1. underdense amorphous InGaZnO4 of density 5.24 g/cm³, O atom (bonded to 1 In and 2 Ga; 3.12 Å from the defect) at an O vacancy (charge +2; the missing O was bonded to 2 In and 1 Ga; nearest metals In at 2.4 Å, Ga at 2.5 Å, In at 2.6 Å, Ga at 3.2 Å and In at 3.4 Å): LAK on r²SCAN geometries (remark: such values missed their lab check; a learned potential made the glass) ¹⁷O quadrupole coupling constant (C_Q) 5.13 MHz